OFR2 run on Cd2Pb3S3Se2 (Imm2, orthorhombic) finished: calculated band gap = 1.08 eV
HSE run on BaSr3Zn2 (P4mm), -1% uniaxial strain along [001] finished: calculated band gap = 0.00 eV
HSE run on TaNb3AsBi3 (Pmm2, orthorhombic) finished: calculated band gap = 0.00 eV
r²SCAN run on InGa5Sb6 (R3, rhombohedral) finished: calculated band gap = 0.17 eV
r²SCAN run on ordered Sn0.5Ge0.5P0.25As0.75 (C2, monoclinic) finished: calculated band gap = 0.00 eV
GGA-PBEsol run on La2CoGa (R3m, rhombohedral) finished: calculated band gap = 0.00 eV
TPSSh run on CuZn2AlSe4 (I-42m, tetragonal) finished: calculated band gap = 1.89 eV
vdW-DF-cx run on ZrTi2W (P4/mmm, tetragonal) finished: calculated band gap = 0.00 eV
HSE run on Ti6O (P-31m), -2% uniaxial strain along [11-20] finished: calculated band gap = 0.00 eV
HSEsol run on Ga2B2N3Sb (R3m, rhombohedral) finished: calculated band gap = 0.00 eV
HSE run on ordered Hf2.5Ti0.5In (C222, orthorhombic) finished: calculated band gap = 0.00 eV
HSE run on ordered SrHf0.5Zr0.5O3 (Pm, monoclinic) finished: calculated band gap = 5.19 eV